Simulation summary

Formula	Case	Theory	Remark	Result
S at the bcc Mo Σ17 (530)[001] symmetric tilt grain boundary	one segregated atom for every 0.87 nm² of boundary	RPBE	only its sign in r2SCAN was checked against measurements	effect of solute on work of separation, per solute atom, Rice-Wang (positive = cohesion-enhancing, negative = embrittling), ground-state solute site on either fracture surface -2.21 eV
Cl impurity in the Σ27 (115)/[1-10] symmetrical tilt grain boundary of fcc Cu	one segregated atom for every 1.00 nm² of boundary	DFT-PBEsol	only its sign in r2SCAN was checked against measurements	change in ideal work of separation per segregant atom, Rice-Wang thermodynamic model, segregant remaining at its as-fractured site (negative if embrittling) -2.60 eV
S at the (11-23)[1-100] symmetric tilt grain boundary in hcp Ru	one solute atom per 0.83 nm²	RPBE	only its sign in r2SCAN was checked against measurements	change in ideal work of separation per segregant atom, Rice-Wang thermodynamic model, segregant remaining at its as-fractured site (negative if embrittling) -2.39 eV
S in the symmetric tilt Σ3(111)/[1-10] GB of fcc Ir	one segregated atom for every 0.77 nm² of boundary	DFT-r2SCAN	only its sign was checked against measurements	effect of solute on work of separation, per solute atom, Rice-Wang (positive = cohesion-enhancing, negative = embrittling), ground-state solute site on either fracture surface -4.80 eV; change in work of separation per unit area (solute at its most stable site on either fracture surface) -1.00 J m⁻²
Cl replacing Ni at the Σ7 (321) symmetric tilt boundary about [-111] in CsCl-type NiAl	one segregated atom for every 0.92 nm² of boundary	DFT-PBEsol	not checked against measurements	effect of solute on work of separation, per solute atom, Rice-Wang (positive = cohesion-enhancing, negative = embrittling), ground-state solute site on either fracture surface -3.75 eV
sigma-5 (310)[001] symmetric tilt grain boundary in fcc Rh with Mo impurity	one segregated atom for every 0.91 nm² of boundary	DFT-PBEsol	only its sign in r2SCAN was checked against measurements	effect of solute on work of separation, per solute atom, Rice-Wang (positive = cohesion-enhancing, negative = embrittling), ground-state solute site on either fracture surface -0.12 eV
B at the coincidence-lattice interface between Ir(111) and Si-terminated 3C-SiC(111)	1 solute per 0.77 nm², 4:3 surface unit cell match, twist angle 30°, SiC strain 1.9% and 1.9%	RPBE	the same calculation in r2SCAN missed its lab check; an idealized interface, with no sites tried inside the SiC; the conductor would break within itself first	free-surface minus interface segregation energy per solute atom (Rice-Wang, negative = embrittling), with the solute on the Ir fracture surface -0.09 eV